| Compound | Space group | System | Method | Remark | Result |
|---|---|---|---|---|---|
| TaNbP2 | #25 | -1% uniaxial strain along [010] | GGA-PBEsol | - | total energy per atom referenced to zero strain 1.364 meV/atom; σ (uniaxial, tension positive) -2.654 GPa |
| WSSe | - | freestanding sheet, +1% biaxial strain in its plane | PBE+SOC | - | total energy per atom referenced to zero strain 2.849 meV/atom; avg. in-plane σ2D (tension > 0) 1.522 N/m |
| B2 CsCl | - | +0.75% biaxial strain in the (110) plane | GGA-PBE | - | total energy per atom referenced to zero strain 0.199 meV/atom; mean biaxial stress (tension positive) 0.184 GPa |
| Bi4AsO4I | #12 | +1.5% uniaxial strain along [001], other dimensions held | GGA-PBEsol | - | total energy per atom referenced to zero strain 1.465 meV/atom; σ (uniaxial, tension positive) 1.551 GPa |
| Pb4Te3Se | #221 | +1% uniaxial strain along [110] | GFN1-xTB (tight binding) | - | total energy per atom referenced to zero strain 0.463 meV/atom; σ (uniaxial, tension positive) 0.539 GPa |
| HfZrGe2O8 | #82 | +2% biaxial strain in the (100) plane | MACE-MPA-0 (machine-learned potential) | - | total energy per atom referenced to zero strain 9.164 meV/atom; mean biaxial stress (tension positive) 6.655 GPa |
| PtCd2Zn | #123 | +2% uniaxial strain along [001], other dimensions held | DFT-LDA | doubtful | total energy per atom referenced to zero strain 2.980 meV/atom |
| W2MoSi6 | #21 | +6.75% shear strain between [100] and [001] | GGA-PBE | - | total energy per atom referenced to zero strain 27.17 meV/atom; τ 9.462 GPa |
| WMoS3Te | #44 | -1.5% biaxial strain in the (010) plane | MACE-MPA-0+D3(BJ) (machine-learned potential) | - | total energy per atom referenced to zero strain 7.259 meV/atom; mean biaxial stress (tension positive) -4.074 GPa |
| GeSiO4 | #109 | +1% biaxial strain in the (001) plane | rigid-ion Morse (force field) | - | total energy per atom referenced to zero strain 2.394 meV/atom; mean biaxial stress (tension positive) 4.205 GPa |
| InGaScAlO6 | #8 | -1.5% uniaxial strain along [010] | PET-OMat-S (machine-learned potential) | - | total energy per atom referenced to zero strain 1.980 meV/atom; σ (uniaxial, tension positive) -3.687 GPa |
| klockmannite CuSe | - | +2.4% biaxial strain in the (0001) plane | PET-OMAD-S (machine-learned potential) | - | total energy per atom referenced to zero strain 12.80 meV/atom; mean biaxial stress (tension positive) 4.202 GPa |
| Ga2AsSb | #156 | +2% biaxial strain in the (0001) plane | GGA-PBE | - | total energy per atom referenced to zero strain 7.699 meV/atom; mean biaxial stress (tension positive) 2.228 GPa |
| Si3GeC2 | Cc | -2.4% biaxial strain in the (001) plane | CHGNet 0.3.0 (machine-learned potential) | - | total energy per atom referenced to zero strain 13.63 meV/atom; mean biaxial stress (tension positive) -6.945 GPa |
| GaB2P3 | Cmc21 | +2.4% biaxial strain in the (100) plane, other dimensions held | PBE+D3(BJ) | - | total energy per atom referenced to zero strain 16.89 meV/atom; mean biaxial stress (tension positive) 7.449 GPa |
| Cs-I | - | -3% biaxial strain in the (111) plane | GGA-PBEsol | doubtful | total energy per atom referenced to zero strain 1.660 meV/atom |